Relaxed structures from a DFT study of S on C's site at the C core of the 90° Shockley partial in SiC (F-43m)

They can include metastable forms and reference structures, such as a clean host or a free molecule. Learned potentials proposed many of the starting structures, and made any amorphous part.

The defect in the dipole's cell (C287SSi288, charge -2), relaxed in r2SCAN:
576
Lattice="15.0888 -15.1411 0.0158 16.9147 15.1411 -0.0209 0 0 12.3218" pbc="T T T"
C 8.438 -7.888 0.013
C 13.819 -7.884 0.008
C 19.13 -7.871 0.008
Si 20.896 -7.257 0.007
Si 15.603 -7.25 0.01
C 15.636 -5.367 0.012
C 20.909 -5.391 0.016
Si 22.673 -4.814 0.027
Si 6.603 -4.697 0.008
Si 12.087 -4.716 0.005
Si 17.419 -4.729 0.012
C 22.708 -2.938 0.046
C 6.527 -2.804 0.005
C 12.188 -2.828 0.006
C 17.517 -2.847 0.018
Si 2.883 -2.196 0.006
Si 14.024 -2.202 0.01
Si 19.307 -2.208 0.011
C 2.626 -0.307 0.029
C 14.28 -0.318 0.012
C 19.51 -0.326 0.032
Si 16.077 0.32 0.005
Si 6.056 0.362 0.016
C 16.274 2.21 0.009
C 21.643 2.165 0.014
C 27.272 2.166 0.001
C 11.07 2.341 -0.002
Si 23.498 2.723 0.039
Si 18.074 2.838 0.009
Si 12.827 2.891 0.006
C 18.153 4.735 0.007
C 23.544 4.662 0.015
C 12.868 4.76 0.008
Si 25.341 5.325 -0.003
Si 14.633 5.37 0.005
Si 19.947 5.354 0.008
C 9.34 7.244 -0.002
C 14.64 7.252 0.002
C 19.967 7.256 0.001
Si 11.107 7.845 0.015
Si 16.405 7.884 -0.003
Si 21.756 7.886 0.001
C 11.087 9.713 0.034
C 16.369 9.774 -0.012
C 21.733 9.79 -0.009
Si 12.838 10.344 -0.008
Si 18.134 10.407 -0.013
Si 24.461 -2.525 0.093
Si 10.912 0.492 0.144
S 25.047 -0.419 0.616
Si 8.817 0.501 1.169
C 26.756 -0.493 1.358
C 13.061 -12.933 1.54
Si 14.823 -12.29 1.546
C 14.739 -10.404 1.547
C 20.031 -10.366 1.533
Si 11.13 -9.799 1.548
Si 16.506 -9.766 1.549
C 11.125 -7.888 1.545
C 16.487 -7.885 1.549
C 21.774 -7.882 1.543
Si 12.925 -7.251 1.55
Si 18.255 -7.246 1.549
C 7.548 -5.3 1.545
Si 9.366 -4.663 1.51
C 9.406 -2.737 1.452
Si 26.999 -2.37 1.542
Si 11.334 -2.155 1.53
Si 18.676 0.317 1.546
Si 30.215 0.316 1.508
C 3.263 2.23 1.532
C 13.646 2.216 1.548
C 8.448 2.318 1.469
Si 26.274 2.739 1.549
Si 4.985 2.906 1.518
Si 10.202 2.942 1.529
C 15.497 4.735 1.546
C 26.24 4.666 1.535
C 10.221 4.794 1.541
Si 6.697 5.403 1.512
Si 11.993 5.373 1.546
Si 17.276 5.365 1.546
C 17.293 7.26 1.539
C 22.665 7.251 1.542
Si 13.755 7.864 1.542
Si 19.074 7.89 1.538
C 13.723 9.743 1.538
C 19.045 9.789 1.531
Si 15.473 10.389 1.529
Si 20.826 10.43 1.53
C 15.386 12.277 1.515
Si 17.125 12.929 1.518
C 16.915 14.821 1.516
Si 23.545 -7.298 1.555
Si 7.542 -7.232 1.553
C 12.958 -5.356 1.551
C 18.281 -5.37 1.553
C 23.541 -5.449 1.564
Si 25.295 -4.856 1.618
Si 20.051 -4.751 1.557
Si 14.762 -4.729 1.552
C 20.126 -2.87 1.558
C 3.83 -2.812 1.551
C 14.862 -2.842 1.559
Si 21.891 -2.277 1.577
Si 16.672 -2.203 1.557
Si 5.617 -2.145 1.567
C 22.078 -0.384 1.555
C 5.343 -0.256 1.613
C 11.752 -0.302 1.596
C 16.878 -0.317 1.562
Si 3.491 0.345 1.561
Si 13.496 0.323 1.57
C 18.937 2.207 1.557
Si 15.425 2.844 1.55
Si 20.767 2.815 1.553
C 20.839 4.719 1.554
Si 22.645 5.328 1.556
C 11.993 7.239 1.552
C 25.268 -2.988 1.681
C 24.352 2.126 1.66
Si 23.69 0.357 2.07
C 9.091 -0.279 2.896
Si 8.602 -2.108 3.024
C 29.328 -0.336 3.007
Si 27.489 0.289 2.983
Si 7.58 2.947 3.018
C 7.58 4.802 3.046
Si 14.487 12.91 3.046
C 15.721 -12.925 3.086
Si 17.47 -12.282 3.092
C 12.053 -10.417 3.085
C 17.396 -10.4 3.088
Si 13.836 -9.776 3.087
Si 19.15 -9.756 3.084
C 8.44 -7.881 3.092
C 13.82 -7.887 3.087
C 19.128 -7.886 3.088
Si 15.602 -7.252 3.089
Si 20.891 -7.27 3.086
Si 10.235 -7.227 3.083
C 15.636 -5.368 3.091
C 20.897 -5.414 3.093
C 10.254 -5.305 3.072
Si 22.661 -4.847 3.1
Si 12.076 -4.705 3.091
Si 17.419 -4.732 3.093
Si 6.654 -4.639 3.091
C 22.664 -3.019 3.101
C 17.515 -2.851 3.095
C 27.868 -2.916 3.086
C 12.155 -2.809 3.103
C 6.646 -2.671 3.091
Si 2.878 -2.198 3.085
Si 14.014 -2.193 3.103
Si 19.296 -2.226 3.098
C 2.638 -0.306 3.086
C 14.274 -0.314 3.13
C 19.485 -0.338 3.095
Si 0.843 0.325 3.068
Si 10.867 0.345 3.097
Si 16.07 0.32 3.113
Si 21.251 0.259 3.087
C 11.014 2.237 3.066
C 16.274 2.212 3.095
C 21.647 2.154 3.114
C 27.258 2.17 3.053
C 5.823 2.353 3.07
Si 12.792 2.847 3.083
Si 18.072 2.846 3.093
Si 29.047 2.832 3.053
C 12.85 4.73 3.085
C 18.155 4.741 3.088
C 23.54 4.706 3.124
Si 25.349 5.339 3.082
Si 9.345 5.396 3.078
Si 14.623 5.356 3.085
Si 19.95 5.363 3.089
C 9.34 7.25 3.086
C 14.634 7.24 3.081
C 19.976 7.27 3.08
Si 11.112 7.837 3.097
Si 16.402 7.877 3.078
Si 21.769 7.906 3.079
C 11.099 9.693 3.116
C 16.368 9.768 3.07
C 21.764 9.83 3.07
Si 12.84 10.343 3.084
Si 18.132 10.404 3.069
C 18.037 12.295 3.058
Si 6.02 0.502 3.216
Si 23.516 2.806 3.196
Si 24.337 -2.345 3.253
C 23.792 -0.504 3.774
Si 8.111 0.509 4.253
C 22.265 -0.503 4.456
C 26.764 -0.383 4.493
C 13.048 -12.937 4.614
Si 14.816 -12.295 4.625
C 14.736 -10.408 4.627
C 20.03 -10.361 4.634
Si 11.149 -9.774 4.627
Si 16.504 -9.769 4.628
C 11.137 -7.873 4.622
C 16.485 -7.886 4.629
C 21.777 -7.878 4.626
Si 23.547 -7.283 4.642
Si 7.542 -7.228 4.634
Si 12.932 -7.245 4.626
Si 18.254 -7.249 4.629
C 12.966 -5.354 4.626
C 18.28 -5.374 4.633
C 23.545 -5.428 4.647
C 7.549 -5.3 4.631
Si 20.051 -4.762 4.634
Si 9.364 -4.665 4.623
Si 14.769 -4.728 4.633
C 20.121 -2.891 4.637
C 3.813 -2.83 4.62
C 14.875 -2.845 4.636
C 9.399 -2.738 4.622
Si 21.887 -2.332 4.635
Si 26.97 -2.277 4.605
Si 16.683 -2.203 4.638
Si 5.582 -2.146 4.628
C 16.913 -0.319 4.644
Si 3.428 0.337 4.646
Si 18.705 0.318 4.642
Si 30.186 0.312 4.569
C 3.257 2.23 4.622
C 13.633 2.22 4.631
C 18.939 2.209 4.634
C 8.438 2.321 4.553
Si 15.42 2.844 4.631
Si 20.761 2.824 4.64
Si 26.341 2.819 4.626
Si 4.981 2.913 4.622
Si 10.197 2.898 4.604
C 15.493 4.735 4.628
C 20.836 4.727 4.631
C 26.28 4.718 4.613
C 10.216 4.765 4.614
Si 6.699 5.403 4.598
Si 11.989 5.36 4.626
Si 17.275 5.365 4.627
Si 22.637 5.357 4.646
C 11.993 7.225 4.63
C 17.291 7.258 4.621
C 22.661 7.269 4.625
Si 13.755 7.856 4.622
Si 19.072 7.887 4.62
C 13.728 9.732 4.615
C 19.041 9.782 4.61
Si 15.473 10.39 4.607
Si 20.82 10.422 4.61
C 15.385 12.282 4.59
Si 17.125 12.93 4.595
C 16.912 14.824 4.58
Si 25.303 -4.834 4.667
C 25.287 -2.979 4.694
Si 11.292 -2.156 4.66
C 5.169 -0.282 4.682
C 11.565 -0.27 4.704
Si 13.426 0.336 4.661
C 24.561 2.157 4.715
Si 25.017 0.27 4.906
C 7.827 -0.283 5.963
Si 27.587 0.259 6.042
C 27.864 -2.927 6.135
Si 8.325 -2.138 6.096
C 19.614 -0.333 6.129
C 29.381 -0.342 6.108
Si 21.48 0.266 6.103
C 21.68 2.167 6.147
C 27.273 2.155 6.144
C 5.874 2.258 6.147
Si 29.046 2.832 6.145
Si 7.59 2.935 6.106
C 7.578 4.792 6.133
Si 12.835 10.345 6.148
Si 18.134 10.408 6.15
C 18.038 12.298 6.141
Si 14.483 12.903 6.126
C 15.713 -12.926 6.168
Si 17.461 -12.281 6.172
C 12.055 -10.415 6.166
C 17.395 -10.395 6.17
Si 13.836 -9.774 6.169
Si 19.148 -9.736 6.166
C 8.441 -7.879 6.173
C 13.821 -7.884 6.169
C 19.135 -7.866 6.169
Si 10.238 -7.239 6.163
Si 15.605 -7.249 6.171
Si 20.904 -7.247 6.168
C 15.64 -5.365 6.173
C 20.926 -5.376 6.175
C 10.269 -5.329 6.152
Si 22.698 -4.778 6.189
Si 6.603 -4.695 6.17
Si 12.088 -4.714 6.167
Si 17.426 -4.728 6.175
C 22.757 -2.897 6.189
C 6.528 -2.802 6.167
C 12.19 -2.826 6.168
C 17.531 -2.843 6.177
Si 2.883 -2.195 6.169
Si 14.027 -2.2 6.175
Si 19.328 -2.213 6.176
C 2.626 -0.307 6.192
C 14.283 -0.316 6.178
Si 0.824 0.323 6.163
Si 16.082 0.323 6.175
Si 6.056 0.362 6.178
C 16.275 2.213 6.172
C 11.069 2.342 6.16
Si 18.075 2.842 6.174
Si 23.531 2.774 6.202
Si 12.825 2.892 6.169
C 18.153 4.737 6.169
C 23.545 4.696 6.174
C 12.868 4.76 6.17
Si 25.347 5.338 6.159
Si 9.345 5.386 6.153
Si 14.632 5.372 6.168
Si 19.948 5.355 6.172
C 9.34 7.243 6.162
C 14.639 7.253 6.165
C 19.967 7.257 6.163
Si 11.11 7.837 6.168
Si 16.405 7.885 6.16
Si 21.755 7.892 6.165
C 11.095 9.691 6.178
C 16.369 9.774 6.151
C 21.733 9.794 6.154
Si 24.534 -2.33 6.284
Si 10.911 0.493 6.308
C 25.094 -0.508 6.625
Si 8.816 0.502 7.332
C 26.622 -0.51 7.405
C 9.407 -2.735 7.613
C 8.447 2.318 7.631
C 13.054 -12.938 7.698
Si 14.815 -12.293 7.707
C 14.738 -10.406 7.708
C 20.031 -10.363 7.695
Si 11.128 -9.803 7.707
Si 16.505 -9.765 7.71
C 11.128 -7.888 7.706
C 16.49 -7.882 7.71
C 21.774 -7.877 7.705
Si 12.926 -7.251 7.711
Si 23.542 -7.286 7.717
Si 7.543 -7.23 7.716
Si 18.26 -7.24 7.71
C 12.962 -5.355 7.712
C 18.293 -5.362 7.713
C 23.54 -5.437 7.726
C 7.549 -5.298 7.707
Si 25.302 -4.866 7.745
Si 9.367 -4.662 7.671
Si 14.768 -4.727 7.713
Si 20.067 -4.735 7.718
C 20.159 -2.857 7.716
C 3.829 -2.812 7.713
C 14.874 -2.839 7.719
Si 26.972 -2.34 7.673
Si 11.336 -2.153 7.692
Si 16.691 -2.2 7.718
Si 21.939 -2.239 7.731
Si 5.616 -2.144 7.729
C 22.183 -0.36 7.682
C 16.93 -0.316 7.706
Si 3.49 0.345 7.723
Si 13.498 0.325 7.732
Si 18.761 0.31 7.696
Si 30.18 0.309 7.663
C 3.263 2.231 7.694
C 13.646 2.219 7.711
C 18.959 2.203 7.706
Si 26.258 2.728 7.689
Si 15.426 2.847 7.712
Si 20.79 2.8 7.715
Si 4.985 2.909 7.679
Si 10.202 2.943 7.691
C 15.497 4.737 7.709
C 20.846 4.712 7.708
C 26.245 4.667 7.689
C 10.22 4.794 7.703
Si 22.649 5.335 7.719
Si 6.697 5.408 7.673
Si 11.993 5.374 7.708
Si 17.277 5.365 7.708
C 11.992 7.238 7.712
C 17.293 7.26 7.702
C 22.665 7.257 7.704
Si 13.751 7.868 7.704
Si 19.074 7.89 7.701
C 13.718 9.747 7.698
C 19.045 9.788 7.693
Si 15.468 10.392 7.689
Si 20.825 10.43 7.693
C 15.378 12.278 7.673
Si 17.116 12.93 7.678
C 16.897 14.821 7.673
C 25.298 -3.053 7.785
C 5.342 -0.256 7.774
C 11.753 -0.3 7.758
C 24.379 2.127 7.759
Si 23.979 0.239 7.866
C 9.091 -0.279 9.058
Si 27.376 0.236 9.093
C 15.717 -12.925 9.246
C 12.046 -10.429 9.245
C 17.396 -10.398 9.249
Si 13.83 -9.782 9.247
Si 19.151 -9.75 9.245
C 13.819 -7.89 9.248
C 19.134 -7.878 9.249
Si 15.603 -7.252 9.249
Si 20.898 -7.253 9.247
Si 10.235 -7.23 9.243
C 10.255 -5.306 9.232
C 27.85 -2.901 9.242
Si 2.874 -2.198 9.245
Si 8.602 -2.108 9.185
C 2.631 -0.306 9.244
C 19.559 -0.328 9.244
C 29.291 -0.339 9.161
Si 0.833 0.324 9.224
C 27.231 2.149 9.206
C 11.014 2.238 9.227
C 16.283 2.211 9.25
C 5.823 2.354 9.231
Si 12.792 2.849 9.244
Si 18.085 2.837 9.249
Si 29.025 2.81 9.21
Si 7.58 2.949 9.179
C 12.849 4.733 9.248
C 18.16 4.736 9.245
C 7.58 4.804 9.207
Si 25.347 5.329 9.235
Si 9.344 5.399 9.238
Si 14.623 5.359 9.247
Si 19.956 5.355 9.247
C 14.632 7.243 9.243
C 9.339 7.253 9.245
C 19.977 7.266 9.24
Si 16.4 7.879 9.24
Si 21.771 7.903 9.242
C 16.365 9.77 9.231
C 21.764 9.828 9.233
Si 12.829 10.357 9.24
Si 18.129 10.405 9.23
C 18.032 12.296 9.218
Si 14.47 12.918 9.202
Si 17.467 -12.281 9.252
C 8.441 -7.885 9.252
C 15.641 -5.366 9.251
C 20.912 -5.392 9.257
Si 22.675 -4.791 9.262
Si 12.077 -4.705 9.25
Si 17.428 -4.726 9.254
Si 6.654 -4.64 9.253
C 22.716 -2.946 9.272
C 12.159 -2.809 9.262
C 17.534 -2.845 9.255
C 6.646 -2.671 9.253
Si 24.456 -2.332 9.303
Si 14.021 -2.192 9.26
Si 19.33 -2.21 9.262
C 24.524 -0.56 9.335
C 14.29 -0.313 9.282
Si 10.867 0.346 9.258
Si 16.095 0.318 9.261
Si 21.41 0.258 9.299
C 21.664 2.167 9.275
Si 23.513 2.762 9.297
C 23.546 4.686 9.272
Si 11.11 7.84 9.257
C 11.095 9.691 9.27
Si 6.02 0.503 9.377
Si 8.11 0.51 10.414
Si 25.018 0.323 10.696
Si 30.172 0.307 10.714
C 8.438 2.322 10.714
C 16.905 14.824 10.738
C 13.037 -12.941 10.776
Si 14.809 -12.298 10.784
C 14.733 -10.41 10.788
C 20.029 -10.36 10.794
Si 11.146 -9.78 10.785
Si 16.502 -9.769 10.789
C 11.136 -7.877 10.782
C 16.485 -7.887 10.79
C 21.776 -7.876 10.787
Si 23.544 -7.279 10.797
Si 7.542 -7.235 10.794
Si 12.93 -7.248 10.786
Si 18.254 -7.246 10.79
C 12.965 -5.356 10.786
C 18.281 -5.373 10.795
C 23.542 -5.422 10.808
C 7.549 -5.305 10.792
Si 25.305 -4.842 10.82
Si 9.364 -4.667 10.783
Si 14.769 -4.728 10.792
Si 20.052 -4.746 10.794
C 20.135 -2.887 10.806
C 3.812 -2.831 10.78
C 14.877 -2.845 10.793
C 9.399 -2.739 10.782
Si 26.978 -2.267 10.78
Si 11.293 -2.157 10.818
Si 16.688 -2.203 10.792
Si 21.907 -2.237 10.807
Si 5.581 -2.146 10.787
C 22.077 -0.445 10.838
C 26.819 -0.372 10.756
C 5.168 -0.282 10.841
C 16.921 -0.32 10.795
Si 3.426 0.337 10.804
Si 13.433 0.335 10.814
Si 18.726 0.309 10.792
C 24.545 2.143 10.839
C 3.256 2.231 10.782
C 13.635 2.219 10.789
C 18.943 2.204 10.793
Si 15.424 2.842 10.788
Si 20.766 2.816 10.797
Si 26.34 2.813 10.778
Si 4.98 2.913 10.782
Si 10.197 2.899 10.764
C 15.495 4.733 10.786
C 20.837 4.722 10.792
C 26.276 4.71 10.776
C 10.216 4.767 10.773
Si 22.642 5.333 10.799
Si 6.699 5.405 10.758
Si 11.988 5.365 10.789
Si 17.277 5.361 10.784
C 11.99 7.233 10.796
C 17.292 7.256 10.779
C 22.664 7.255 10.786
Si 13.752 7.862 10.783
Si 19.072 7.884 10.779
C 13.721 9.739 10.776
C 19.041 9.781 10.77
Si 15.469 10.393 10.768
Si 20.819 10.42 10.77
C 15.378 12.285 10.751
Si 17.119 12.931 10.754
C 25.291 -2.982 10.852
C 11.569 -0.271 10.861
C 7.826 -0.283 12.123
Si 27.654 0.295 12.227
C 15.712 -12.927 12.327
Si 17.461 -12.282 12.331
C 12.055 -10.411 12.328
C 17.393 -10.397 12.33
Si 13.837 -9.773 12.329
Si 19.146 -9.74 12.327
Si 10.235 -7.243 12.323
C 10.267 -5.333 12.312
C 27.864 -2.924 12.313
Si 8.325 -2.139 12.256
C 29.414 -0.34 12.288
Si 0.825 0.323 12.319
Si 21.349 0.263 12.295
C 5.874 2.258 12.306
Si 29.052 2.842 12.31
Si 7.59 2.935 12.266
C 7.579 4.792 12.292
Si 9.346 5.386 12.312
C 18.038 12.298 12.3
Si 14.492 12.904 12.295
